cubic CaPb3Te4 (Pm-3m) / r2SCAN, Reuss's bound at 300 K / r2SCAN Reuss-averaged bulk modulus at room temperature 39 GPa
BaCu2SeS (I4mm) / r2SCAN, Reuss's bound at 300 K / r2SCAN Reuss-averaged bulk modulus at room temperature 60.1 GPa
tetragonal BaCu2Se2 (I4/mmm) / r2SCAN, Reuss's bound at 300 K / r2SCAN Reuss-averaged bulk modulus at room temperature 55.6 GPa
triclinic K3LuSi2O6(OH)2 (P-1) / r2SCAN, Reuss's bound at 300 K / r2SCAN Reuss-averaged bulk modulus at room temperature 56.3 GPa
cubic La6Pd13Cd4 (Im-3m) / r2SCAN, Reuss's bound at 300 K / r2SCAN Reuss-averaged bulk modulus at room temperature 92 GPa
Nb2BN (Cmcm) / r2SCAN, Reuss's bound at 300 K / r2SCAN Reuss-averaged bulk modulus at room temperature 288 GPa
LaThP2 (R-3m) / r2SCAN, Reuss's bound at 300 K / r2SCAN Reuss-averaged bulk modulus at room temperature 92.1 GPa
L21 Co2FeSi / r2SCAN, Reuss's bound at 300 K / r2SCAN Reuss-averaged bulk modulus at room temperature 217.6 GPa
quaternary Heusler MnFeCoSi / r2SCAN, Reuss's bound at 300 K / r2SCAN Reuss-averaged bulk modulus at room temperature 225.2 GPa
ZnBeSi2O6 (C222) / r2SCAN, Reuss's bound at 300 K / r2SCAN Reuss-averaged bulk modulus at room temperature 138 GPa
orthorhombic SrZn2Ge2O7 (Cmcm) / r2SCAN, Reuss's bound at 300 K / r2SCAN Reuss-averaged bulk modulus at room temperature 88.2 GPa
AlWO4 (C2/m) / r2SCAN, Reuss's bound at 300 K / r2SCAN Reuss-averaged bulk modulus at room temperature 255.6 GPa
MgHfZr (P4/nmm) / r2SCAN, Reuss's bound at 300 K / r2SCAN Reuss-averaged bulk modulus at room temperature 67.2 GPa
orthorhombic Ca3ErGa2 (Pmc21) / r2SCAN, Reuss's bound at 300 K / r2SCAN Reuss-averaged bulk modulus at room temperature 31.7 GPa
2H delafossite CuInO2 / r2SCAN, Reuss's bound at 300 K / r2SCAN Reuss-averaged bulk modulus at room temperature 129 GPa
cubic Li3In (Fm-3m) / r2SCAN, Reuss's bound at 300 K / r2SCAN Reuss-averaged bulk modulus at room temperature 22.5 GPa